Calculated properties

| formula | system | functional | remark | result |
|---|---|---|---|---|
| (110)-oriented germanium in which every top surface atom carries one H atom | etch step (*Ge)(*GeH)2GeH + NH3(g) → (*GeH)2GeH(NH2) + *GeH (NH3 breaking the Ge-Ge back bond), cell area 1.36 nm² | transition-state theory on r2SCAN+rVV10 | this method missed its lab check on barriers | log10 reaction rate (s⁻¹ per free site, from gas, 1 Torr, 25 °C) -16.5; log10 reaction rate (s⁻¹ per free site, from gas, 1 Torr, 250 °C) -8.4; log10 reaction rate (s⁻¹ per free site, from gas, 1 Torr, 600 °C) -3.9; common logarithm of the rate coefficient in s⁻¹ for crossing the barrier from the adsorbed state at 25 °C -10.3 |
| α-cristobalite SiO2(101) with 4.9 F per nm² | ligand transfer F* + PCl3 → Cl* + PFCl2, which hands Cl to a top Si atom (originally bonded to 3 O and 1 F), 1.63 nm² cell | transition-state theory on r2SCAN+rVV10 | this method missed its lab check on barriers | log10 of the rate per empty site in s⁻¹ for gas-phase reactant at 1 Torr crossing the barrier at 150 °C -21.4; log10 of the rate per empty site in s⁻¹ for gas-phase reactant at 1 Torr crossing the barrier at 250 °C -17.1; log10 of the rate per empty site in s⁻¹ for gas-phase reactant at 1 Torr crossing the barrier at 350 °C -14.1; log10 of the unimolecular rate constant in s⁻¹ at 150 °C, adsorbed state to transition state -13.8; log10 of the unimolecular rate constant in s⁻¹ at 250 °C, adsorbed state to transition state -8.9; log10 of the unimolecular rate constant in s⁻¹ at 350 °C, adsorbed state to transition state -5.6 |